compound & case & functional & remark & result \\
\hline
amorphous SiO$_2$ (4.1 F nm⁻²) & etch step (*O)SiF3 + F(g) → *O• + SiF4(g) (F• breaking the last Si-O back bond, from the Si side; once the site has reacted with 1 HF), site with one Si atom initially bonded to three F (1.56, 1.56, 1.57 Å) and one O (1.60 Å), 1.45 nm² surface cell & r²SCAN+rVV10 & not checked against measurements; one patch of a glass that a learned potential made; one site of one small amorphous model; the surface is metastable, as it has a lower form & ΔE$_{ads}$ before reaction (negative if bound) -0.30 eV; ΔE$_r$ from isolated reactants to desorbed products -0.72 eV; reaction energy from the separated reactants to the adsorbed products, before desorption -1.00 eV; desorption energy (E$_{des}$) of the gas-phase product 0.28 eV \\
baddeleyite-type hafnium oxide & vanadium-on-hafnium substitution, charge -2, spin 3/2, about C1 symmetry, nucleus: O with 3 Hf at 2.09 to 2.21 Å and 1 V at 2.28 Å, 2.28 Å from the atom with the most spin & HSE06 & - & ¹⁷O isotropic hyperfine coupling constant -1.77 MHz; A$_{dip}$(¹⁷O) (A∥ = A$_{iso}$ + 2A_dip) 0.58 MHz; oxygen-17 quadrupole coupling constant (QCC) 0.43 MHz; asymmetry parameter η 0.42; spin density integrated over the atom's Voronoi cell 0.031 electrons; l = 1 component of the spin population in the atom's PAW sphere 0.004 electrons \\